DFT results

When PtNiGeSi (Pm) (-1% biaxial strain in the (100) plane) is calculated with PET-OMat-S (machine-learned potential), the ΔE vs. the undeformed cell is 1.583 meV per atom and the avg. in-plane stress (+ = tension) is -1.776 GPa. When NiAuSn8 (C222) (-0.75% uniaxial strain along [010]) is calculated with MACE-MPA-0 (machine-learned potential), the ΔE vs. the undeformed cell is 0.248 meV per atom and the uniaxial stress (+ tensile, − compressive) is -0.424 GPa.